Simulation summary

According to r2SCAN, a (010) surface slab of B1 Fe1 (~7 Å thick) has a net moment of 0.98 μB/atom.
According to PBE, the (111) surface of L12 Ni₃Ga (4.1 Å thick) has a net moment of 0.30 μB/atom.
At the LDA level, a two-dimensional crystal of Fe2 P2 S3 Se3 [Cm] (1L) shows a net moment of 0.78 μB/atom.
At the PBE+D3(BJ) level, a two-dimensional crystal of Te4 Ti1 V1 [P2/m] (1L) shows a net moment of 0.22 μB/atom.
At the LAK level, CsCl-type GdAg shows a net moment of 3.72 μB/atom.
According to AM05, the (100) surface of Fe3 Ni2 [C2/m] (11.3 Å thick) has a net moment of 1.80 μB/atom.
At the WC level, Co4 Fe6 Ni1 Pt1 [C2/m] shows a net moment of 1.92 μB/atom.
At the PBEsol level, the (112̄0) surface of Ag1 Cr1 Se1 Te1 [R3m] (6.5 Å thick) shows a net moment of 0.75 μB/atom.
At the PBE level, the (110) surface of fct CoPt (5.6 Å thick) shows a net moment of 1.22 μB/atom.
At the PBE level, the (100) surface of FeCo2Ni2 [C2/m] (3.5 Å film) shows a net moment of 1.58 μB/atom.
At the PBEsol level, the (111) surface of γ′-TiCo₃ (4.1 Å thick) (remark: doubtful) shows a net moment of 0.73 μB/atom.
According to PBEsol, the (112̄0) surface of Cd1 Mn1 Se1 Te1 [R3m] (8.7 Å thick) (remark: not the ground state) has a net moment of 1.25 μB/atom.
According to PBE, Mn1 S1 [Fm3̄m] (remark: not the ground state) has a net moment of 2.07 μB/atom.
According to r2SCAN, the (010) surface of Co1 Fe3 [Immm] (7.9 Å thick) has a net moment of 2.53 μB/atom.
At the PBEsol level, the (11-20) surface of Cr3Te2Se [P-6m2] (5.7 Å film) shows a net moment of 2.00 μB/atom.
At the r2SCAN level, CoAu [P4/mmm] shows a net moment of 1.00 μB/atom.
At the r2SCAN level, CrAs [Pnma] shows a net moment of 1.42 μB/atom. Experiment gives CrAs (zincblende, F-43m) a saturation moment per atom of 1.5 μB (film, 300 K, epitaxial on GaAs(001), field in plane, SQUID magnetometry).
According to PBE, Heusler FeCo₂In has a net moment of 1.27 μB/atom.
At the r2SCAN level, Li6VBr7Cl [I4mm] shows a net moment of 0.20 μB/atom.
At the r2SCAN level, a (110) surface slab of Mg1 O1 (approx. thickness 10 Å, Ni instead of the outermost Mg) shows a net moment of 0.29 μB/atom.
At the PBE level, the (112̄0) surface of Co2 Ni2 Pt1 [R3m] (7.7 Å thick) shows a net moment of 1.07 μB/atom.
According to WC, Eu1 Mn1 O2 [R3̄m] (remark: not the ground state; doubtful) has a net moment of 0.50 μB/atom.
At the rVV10 level, Ca1 O6 Ru2 Sr1 [I4̄2m] shows a net moment of 0.38 μB/atom.
According to RPBE, Cu1 Na2 O2 [Immm] has a net moment of 0.00 μB/atom.